Task: estimate the DFT-PBEsol result for chemical (antisite) disorder in Al₅Mo (R3̄c) (degree of long-range order η = 0.74, 1 for perfect order, 0 for a random alloy).
Answer: density of states at the Fermi level 0.34 states/(eV atom) and energy above the perfect crystal 0.076 eV/atom

Q: What does ωB97X-D3(BJ) give for gaseous WF5(NH2) (name: amidopentafluorotungsten)?
A: The shortest W-F distance (center to ligand) is 1.839 Å, the longest W-F distance (center to ligand) is 1.870 Å, the W-N distance is 1.930 Å, the smallest F-W-F angle is 84 degrees, the largest F-W-F angle is 168 degrees and the smallest F-W-N angle is 84 degrees.

Q: What does DFT-r2SCAN give for O bound to the N vacancy in TaN (P6̄2m) (O coordinated by 5 Ta, vacancy formation energy included, O referenced to O₂ gas and removed N to elemental N) (remark: not checked against measurements)?
A: The solution energy (without zero-point energy) is -0.63 eV and the solution energy (with zero-point energy) is -0.59 eV.

Q: What does rev-vdW-DF2//r²SCAN+rVV10 give for trisilylamine adsorbed on chlorinated monoclinic HfO2(-111), with 2.3 terminal Cl and 6.9 bridging Cl per nm² (molecular adsorbate, areal density 0.76 nm⁻²) (remark: not checked against measurements)?
A: The adsorption energy (negative if bound) is -0.41 eV.

Q: What does r²SCAN + T-matrix and Boltzmann transport give for an antimony dopant on a zinc site (SbZn) in ZnInGaO₄ (R3m) (ordered model, q = +3, n_def = 1×10²⁰ cm⁻³, without phonon-carrier scattering) (remark: this method missed its lab check on dopants that give free carriers; the defect's scattering is probably a little low; the real, disordered material conducts heat much less well)?
A: The mean phonon-defect scattering rate from the force-constant change alone (0.5 THz) is 0.071 ns⁻¹, the mean phonon-defect scattering rate from the force-constant change alone (1 THz) is 1.2 ns⁻¹, the mean phonon-defect scattering rate from the force-constant change alone (1.5 THz) is 9.1 ns⁻¹, the mean phonon-defect scattering rate from the force-constant change alone (2 THz) is 63 ns⁻¹, the mean phonon-defect scattering rate from the force-constant change alone (3 THz) is 74 ns⁻¹ and the mean phonon-defect scattering rate from the force-constant change alone (4 THz) is 97 ns⁻¹.

Q: What does rev-vdW-DF2//r²SCAN+rVV10 give for bis(ethylcyclopentadienyl)ruthenium adsorbed on TiN(111) with a full monolayer of O at the next-layer N lattice sites and 1/3 ML H bonded to O (slab cell with a surface area of 0.93 nm²) (remark: not checked against measurements; crowded by its periodic images)?
A: The molecular adsorption energy (negative if bound) is -1.13 eV.

Q: What does r²SCAN ΔSCF on r²SCAN+rVV10 geometries give for an S atom (in CH3S; bonded to C, and to 3 Co of the surface) of reacted MeSH (split into CH3S (on Co) and H (on Co)) on pristine Co(0001) (1.19 nm⁻² coverage) (remark: its lab check passed, but had no case like this; other products may be lower)?
A: The core-level S 2p3/2 binding energy (from the Fermi level, calibrated to one measured line) is 162.32 eV.

Task: estimate the PBEsol on r²SCAN+rVV10 geometries result for B1 MgO with 4 substitutional Be on the Mg sublattice per 16-formula-unit supercell ((001) epilayer with +2% biaxial strain, single SQS realization, P1 symmetry, pseudocubic lattice constants a ≤ b) (remark: not checked against measurements).
Answer: mean Born effective charge of Be along a 1.82 e, mean Born effective charge of Be along b 1.84 e, mean Born effective charge of Be along c 1.83 e, mean Born effective charge of Mg along a 1.99 e, mean Born effective charge of Mg along b 1.99 e and mean Born effective charge of Mg along c 1.97 e